First-principles data

3C-silicon carbide (F-43m), V(C)–V(Si) complex, in its lowest form at each charge
functional: hybrid DFT (HSE06)
remark: not checked against measurements
relaxation volume ΔV_rel of the 0 charge state: -1.5 Å3
formation energy sensitivity to equibiaxial tensile strain in the (001) plane for the defect with charge 0, ∂E_form/∂ε: 29 meV/%
strain sensitivity of the defect formation energy under [110] uniaxial tensile stress, signed minimum over orientations (q = 0): -20 meV/%
strain derivative of the defect formation energy for uniaxial stress along [110] (tensile strain positive), charge state 0, maximum over defect orientations: 50 meV/%

sapphire (alumina), Si(Al)–V(Al) complex, in its lowest form at each charge
functional: hybrid DFT (HSE06)
remark: not checked against measurements
relaxation volume ΔV_rel of the -2 charge state, Fermi energy at the valence band edge: 0.7 Å3
defect relaxation volume in charge state -2 at EF = E_CBM: -15.7 Å3
strain derivative of the defect formation energy, dE_f/dε, for biaxial tension in the (001) plane, q = -2, EF at the VBM: -81 meV/%
strain sensitivity of the charged-state formation energy at the VBM, q = -2, uniaxial tensile stress along [100], signed per unit tensile strain: -29 meV/%

wurtzite AlN (P63mc), Zr on Al's site next to a vacancy of Al, in its lowest form at each charge
functional: DD-r²SCAN
remark: not checked against measurements
relaxation volume ΔV_rel of the 0 charge state: 10.3 Å3
formation energy sensitivity to equibiaxial tensile strain in the (001) plane for the defect with charge 0, ∂E_form/∂ε: -380 meV/%
strain sensitivity of the defect formation energy under [100] uniaxial tensile stress, signed minimum over orientations (q = 0): -139 meV/%
strain derivative of the defect formation energy for uniaxial stress along [100] (tensile strain positive), charge state 0, maximum over defect orientations: -134 meV/%

c-silicon, Ni(Si) center, in its lowest form at each charge
functional: hybrid DFT (HSE06)
remark: the spin is unsure
relaxation volume ΔV_rel of the -1 charge state, Fermi energy at the valence band edge: -7.4 Å3
defect relaxation volume in charge state -1 at EF = E_CBM: -4.5 Å3
biaxial strain coefficient of the defect formation energy ((001) plane, tensile positive), lowest value over all orientations, charge state -1, Fermi energy at the valence-band edge: -66 meV/%
largest (most positive) strain derivative of the formation energy among defect orientations, (001) biaxial tension, charge state -1, Fermi level at the valence band maximum: 118 meV/%
strain derivative of the defect formation energy for uniaxial stress along [110] (tensile strain positive), charge state -1, EF at the VBM, minimum over defect orientations: -72 meV/%
max ∂E_form/∂ε for [110] uniaxial stress, tension positive, maximum taken over orientations, charge state q = -1, εF = VBM: 55 meV/%